First-principles data

## SiTe in Cmc21, scheme: MBD-FI, parts: layers
HSE06+TS (on r2SCAN+rVV10's structures) results
interlayer binding energy at the HSE06+TS level: 18.2 meV Å⁻²